DFT results

formula  case  functional  remark  isotropic ²⁹Si hyperfine coupling a [MHz]  axial ²⁹Si hyperfine coupling b (A∥ = a + 2b) [MHz]
diamond cubic Si  nitrogen–oxygen complex (N_Si–Oᵢ), charge 0, spin 1/2, about C1 symmetry, nucleus: Si with 4 Si at 2.35 to 2.36 Å, 5.84 Å from the atom with the most spin  r2SCAN on HSE06 geometries  the isotropic part lacks core polarization  -20.1  -2.12